Crystal	Symmetry	Case	Theory	Remark	Result
amorphous Si28B24N54C8H10 cell representing SiBCN with 8 at.% H	-	reaction Si-C + H2 → Si-H + H-C of one molecule with one Si-C bond, single typical site: bond length 1.9 Å, Si under attack with 3 N and 1 C neighbors, departing C with 2 B and 2 Si neighbors and angles to the bond of 99°, 107° and 119°	rev-vdW-DF2 on r2SCAN+rVV10 geometries	barely checked against measurements; the glass is a bond-switching model; other bonds change too; this glass's gap and easiest reactions may be those of defects; probably about 0.2 eV too low, to judge by coupled cluster on molecules	E_TS (vs. free gas + empty glass) 3.29 eV; energy barrier relative to the most stable pre-reaction complex at the bond 3.50 eV
amorphous InGaZnO4 with a low mass density of 5.53 g cm⁻³	-	O atom (bonded to 2 Ga and 1 Zn; to 1 Ga and 3 Zn without the defect; 1.74 Å from the defect) at an O vacancy (charge +2; the missing O was bonded to 1 In, 1 Ga and 1 Zn; nearest metals Ga at 2.0 Å, Zn at 2.1 Å, In at 2.3 Å, Ga at 2.6 Å and Ga at 3.3 Å)	HSE06 on r2SCAN geometries	such values missed their lab check; a learned potential made the glass; includes a lasting rearrangement of the glass	¹⁷O QCC (C_Q) 5.50 MHz
adsorbate-free W(110) against model SiOCH (methylated a-SiO2, 2.8 Si-bound CH3 and 1.4 OH per square nanometre)	-	initial uptake of pentakis(dimethylamido)tantalum with no inhibitor, precursor pressure at the surface 10 Pa	transition-state theory on optB88-vdW//r2SCAN+rVV10 (no better than guessing on published processes)	r2SCAN+rVV10 missed its lab check on sticking probabilities; first steps on ideal surfaces, not a film's selectivity; one patch of a glass that a learned potential made; the slab may have a lower form; this approach missed its lab check on selectivity; uptake on W(110) may be too high	log10 of the W(110)/SiOCH uptake rate ratio at 150 °C 0.0; log10 of the W(110)/SiOCH uptake rate ratio at 250 °C 0.0; log10 of the W(110)/SiOCH uptake rate ratio at 350 °C 0.0
polar orthorhombic (Pca21) ZrO2 with Ca on 3.12% of the cation sites and compensating vacancies on 1.56% of the O sites	-	(111) film, +2% biaxial strain, Zr31CaO63 SQS cell, single domain, axis 1 = long axis, axis 3 ∥ P (fluorite reference)	r2SCAN+rVV10	not checked against measurements	e33 -1.26 C m⁻²; e31 -1.80 C m⁻²; e32 -2.01 C m⁻²; e15 -0.28 C m⁻²; e24 0.80 C m⁻²
Ru at the Rh Σ3 (111)[1-10] symmetric tilt GB (fcc)	-	0.75 nm² per solute atom	r2SCAN	this method missed its lab check	energy change on moving the solute from a substitutional site in bulk Rh to the most stable segregation site -0.03 eV
O vacancy near the amorphous SiO2/amorphous InGaZnO4 interface (model 2)	-	distance to interface 1 = 5.7 Å, in a-SiO2, Si coordination number 2	HISS	one site in one model; a metastable level in HSE06; the same calculation in HSE06 missed its lab check	thermodynamic transition level ε(+2/+1) relative to the valence band maximum of amorphous InGaZnO4 3.36 eV; thermodynamic transition level ε(+1/0) relative to the valence band maximum of amorphous InGaZnO4 0.85 eV
isolated neutral Cu–Ru atom pair	-	vs. E_cm, classical scattering on the repulsive part of V(r), lowest state found	scalar-relativistic ωB97M-V	not checked against measurements	momentum transfer cross-section σ_mt at a collision energy of 100 eV 3.92 Å²; momentum transfer cross-section σ_mt at a collision energy of 300 eV 2.49 Å²; momentum transfer cross-section σ_mt at a collision energy of 1000 eV 1.40 Å²; momentum transfer cross-section σ_mt at a collision energy of 3000 eV 0.765 Å²
the reaction CH2NH2* → CH2NH* + H* on Co/Si-terminated CoSi(100)	-	-	RPBE//rev-vdW-DF2	not checked against measurements	reaction energy for separately adsorbed reactants and products 0.11 eV
MoOBr3 on tetragonal MoSi2(112) with Si termination	-	-	rev-vdW-DF2	some starts fell apart, so it may be short-lived	adsorbate Mo–O bond length 2.35 Å
one Sb atom filling a monovacancy 3.6 Å beneath the Cu(100) surface	-	-	BEEF-vdW on rescaled rev-vdW-DF2 geometries	the same calculation in rev-vdW-DF2 missed its lab check on pure metals	substitution energy of Sb for Cu (Sb referenced to gas-phase SbH3 minus 3/2 H2, Cu to solid Cu) -0.84 eV; segregation energy E_seg with respect to the same type of site at a depth of 5.4 Å (negative if this site is favoured) 0.02 eV
monoclinic HfO2	P21/c	B on Hf's site, charge -1, atom: Hf with 7 O at 2.00 to 2.30 Å and 1 B at 2.55 Å, 2.6 Å from the defect	PBEsol ΔSCF on r2SCAN geometries	such values missed their lab check, which had only other elements; the frozen core may make Hf's shifts 10 to 20% too large	binding-energy shift of the Hf 4f photoemission peak from its position in the defect-free material 0.05 eV
beta-Si3N4	-	boron substitutional on silicon neighboring a boron substitutional on silicon, charge -1, spin 1/2, about Cs symmetry, nucleus: N with 3 Si at 1.72 to 1.73 Å, 2.83 Å from the atom with the most spin, mean of 2 alike	PBEsol on HSE06 geometries	-	¹⁴N isotropic hyperfine coupling constant 2.76 MHz; dipolar hyperfine coupling T of ¹⁴N (A∥ = A_iso + 2T) 3.95 MHz; e²Qq/h (¹⁴N) -1.55 MHz; Voronoi spin population of the atom 0.072 electrons
amorphous SiO2 with 4.1 OH per nm²	-	reaction O-H* + HfCl4 → O-HfCl3* + HCl at a full inhibitor layer of CF3COOH (bound by CF3COOH + OH* → C2O2F3* + H2O; 3.4 per nm²), less one molecule per cell,, 1.45 nm² cell, gas at 10 Pa	transition-state theory on rev-vdW-DF2//r2SCAN+rVV10	not checked against measurements; one patch of a glass that a learned potential made; the slab has a lower form; with estimated vibrations	log10 of the net rate per site in s⁻¹ at 150 °C, ignoring competing reactions 1.2; log10 of the net rate per site in s⁻¹ at 250 °C, ignoring competing reactions 0.8; log10 of the net rate per site in s⁻¹ at 350 °C, ignoring competing reactions 0.6
La substituting for Al in amorphous Al2O3 sandwiched between Ru(0001) electrodes	-	site in the amorphous Al2O3 film with 4 O bonds, 8.9 Å from the electrode's outermost plane at interface 2, 10.5×10¹³ cm⁻²	HSE06	one site in one model; the defect moves or rebonds away from this site; run without spin	charge state at the electrode Fermi level 0.00 e; electron transfer to the electrode from the defect (QTAIM/Bader), number of electrons 0.08; length of the shortest bond formed by the La atom, with O 2.29 Å; net atomic charge of La from Bader analysis 2.26 e
SiH2(CH3)2 adsorbed on Co(0001)	-	-	optB88-vdW//rev-vdW-DF2	the same calculation in rev-vdW-DF2 missed its lab check on binding energies; some starts fell apart, so it may be short-lived	harmonic Gibbs free energy of adsorption at 10 Pa and 200 °C 0.68 eV; harmonic Gibbs free energy of adsorption at 10 Pa and 300 °C 0.89 eV; harmonic Gibbs free energy of adsorption at 10 Pa and 400 °C 1.10 eV
bare W(110) vs. amorphous Si3N4 (4.3 nm⁻² NH2, 4.3 nm⁻² NH)	-	initial uptake of HfCl4 after the inhibitor benzenethiol (100 Pa; a layer with a one-molecule gap in each cell wherever it stays), precursor pressure at the surface 10 Pa	transition-state theory on optB88-vdW//r2SCAN+rVV10 (no better than guessing on published processes)	r2SCAN+rVV10 missed its lab check on sticking probabilities; first steps on ideal surfaces, not a film's selectivity; one patch of a glass that a learned potential made; the slab has a lower form; this approach missed its lab check on selectivity; uptake on Si3N4 may be too high; uptake on W(110) may be too high	log10 of the W(110)/Si3N4 uptake rate ratio at 150 °C 0.0; log10 of the W(110)/Si3N4 uptake rate ratio at 250 °C 0.0; log10 of the W(110)/Si3N4 uptake rate ratio at 350 °C 6.9
an isolated pair of neutral H and Ru atoms	-	lowest electronic state found, head-on collision, by centre-of-mass energy	scalar-relativistic CCSD(T)	not checked against measurements	internuclear separation at closest approach for E = 1000 eV 0.1886 Å; internuclear separation at closest approach for E = 3000 eV 0.101 Å
HI adsorbate on the Al/Ir-terminated IrAl(110) facet	-	-	optB88-vdW//rev-vdW-DF2	the same calculation in rev-vdW-DF2 missed its lab check	binding energy to the surface (negative if bound) -0.59 eV
single Hf atom on free-standing monolayer 1H-WS2 with a single W vacancy	-	adsorbed state, relaxed	r2SCAN+rVV10	this method missed its lab check	vertical distance from the sheet midplane 0.00 Å
pristine RuAl(110)	-	C atom (bonded to 3 H and C; one of 2 alike) of intact adsorbed iPrOH, coverage = 1.00/nm2	PBEsol ΔSCF on r2SCAN+rVV10 geometries	not checked against measurements	core-level C 1s binding-energy shift (relative to C bonded to 3 H and C in gaseous iPrOH, after adding the adsorbate-free surface's work function) -1.05 eV
near-interfacial O-DB (backed by 2 Al, H added) in the amorphous Al2O3/1L-MoS2 stack	-	depth in a-Al2O3 = 1.8 Å, relative to interface 1	HSE06+D3(BJ)	one site in one model; a lower structure may be missing; not checked against measurements	E_b(H) at constant q = 0 (vs. free H atom, E_b > 0 means bound) 5.40 eV; binding energy (positive if bound) relative to a free H atom (Fermi level at the VBM of monolayer MoS2) 5.40 eV; binding energy (positive if bound) relative to a free H atom (Fermi level at mid-gap of monolayer MoS2) 4.39 eV; binding energy (positive if bound) relative to a free H atom (Fermi level at the CBM of monolayer MoS2) 3.33 eV
NiAl (CsCl structure) Σ3 (111)[1-10] STGB containing Si substituted for Al	-	solute coverage of 1.76 nm⁻²	r2SCAN + Landauer transport	this method missed its lab check on pure metals' clean boundaries; may not be converged	increase in resistance-area product over the clean boundary 0.031 fΩ m²; specific resistance 0.731 fΩ m²; average probability of electron reflection 44.1 %; area-normalised Landauer conductance, G/A 0.6038 ×10¹⁵ S/m²
TiF3(ads) → TiF2(ads) + F(ads) on Al-terminated γ-TiAl(110)	-	-	optB88-vdW//rev-vdW-DF2	this method puts whole depositions too far uphill	reaction energy for separately adsorbed reactants and products 0.47 eV
scission of surface-bound CHCHCHCCH into surface-bound CHCHCCH and CH on the Al termination of θ-CuAl2(001)	-	-	optB88-vdW//rev-vdW-DF2	not checked against measurements	reaction energy for separately adsorbed reactants and products 0.05 eV